Computed values

When NaSi (C2/c) is calculated with DFT-r2SCAN, the formation energy is -0.07 eV/atom.